Calculated properties

MoSi2 (C11b), (103)[010] symmetric tilt GB, Cl on Mo site, A = 0.99 nm² per solute / r²SCAN (remark: not checked against measurements) / effect of solute on work of separation, per solute atom, Rice-Wang (positive = cohesion-enhancing, negative = embrittling), without solute rearrangement to other surface sites: -5.89 eV / change in ideal work of separation per area, solute remaining where cleavage leaves it: -0.95 J/m² / energy to transfer the solute from a substitutional site in bulk MoSi2 to the free-surface site where cleavage leaves it: -6.85 eV